A gain peak (mostly the antisymmetric deformation of CH3 bonded to N; the lower in wavenumber of 2 such) in the infrared difference spectrum (after less before, reacting groups only, field normal to the surface, 20 cm-1 line width) of the step SiMe3(NMe2) → SiMe3* + NMe2* on bare monoclinic HfO2(-111) (1.3 nm² cell) was studied in r2SCAN+rVV10 (remark: not checked against measurements; the product may have lower forms), where its gain in integrated IR intensity per cell, taken as that of one line of matching height equals 1.5 km/mol.
A gain peak (mostly the symmetric C-H stretch of CH3 bonded to Si) in the infrared difference spectrum (after less before, reacting groups only, field normal to the surface, 20 cm-1 line width) of the step O-H* + SiMe3Cl → O-SiMe2Cl* + CH4 on α-cristobalite SiO2(101) surface with 4.9 single silanol groups per nm² (1.6 nm² surface cell) was studied in r2SCAN+rVV10 (remark: not checked against measurements; the product may have lower forms), where its gain in integrated IR intensity per cell, taken as that of one line of matching height equals 1.1 km/mol.
A gain peak (mostly the Si-H stretch of SiH3 bonded to Si) in the infrared difference spectrum (after less before, reacting groups only, field normal to the surface, 20 cm-1 line width) of the step Si2H6(g) → Si2H5* + H* (at the two atoms of one dimer (bare Si and bare C)) on bare silicon (001) surface with a 2×1 reconstruction (2.4 nm² surface cell) was studied in r2SCAN+rVV10 (remark: not checked against measurements; this method's intensities are noisy on Si and Ge, and weak ones by twofold or more; the product may have lower forms), where its gain in integrated IR intensity per cell, taken as that of one line of matching height equals 18 km/mol.
Within r2SCAN+rVV10, a gain peak (mostly the scissor of NH2 bonded to two Si) in the infrared difference spectrum (after less before, reacting groups only, field normal to the surface, 20 cm-1 line width) of the step N-MoCl4* + NH3 → N-MoCl3(NH2)* + HCl (earlier: MoCl5 binds at N-H and loses Cl as HCl; one surface proton had also moved) on NH2/NH-terminated β-Si3N4(0001) (6.0 NH2 nm⁻², 6.0 NH nm⁻²) (1.5 nm² surface cell) (remark: not checked against measurements; the product may have lower forms) is found to have a gain in integrated IR intensity per cell, taken as that of one line of matching height of 6.7 km/mol.
A gain peak (mostly the umbrella of CH3 bonded to N) in the infrared difference spectrum (after less before, reacting groups only, field normal to the surface, 20 cm-1 line width) of the step Ge-H* + Hf(NMe2)4 → Ge-Hf(NMe2)3* + HNMe2 on Ge(100)-(2×1), with one H on each dimer atom (1.3 nm² cell) was studied in r2SCAN+rVV10 (remark: not checked against measurements; this method's intensities are noisy on Si and Ge, and weak ones by twofold or more; the product may have lower forms), where its gain in integrated IR intensity per cell, taken as that of one line of matching height equals 12 km/mol.
A gain peak (mostly the C-H stretch of CH bonded to two C) in the infrared difference spectrum (after less before, reacting groups only, field normal to the surface, 20 cm-1 line width) of the step aniline → NHPh* + H* (aniline dissociates at a bond to H) on bare copper (111) substrate (0.9 nm² surface cell) was studied in r2SCAN+rVV10 (remark: not checked against measurements; the product may have lower forms), where its gain in integrated IR intensity per cell, taken as that of one line of matching height equals 2.1 km/mol.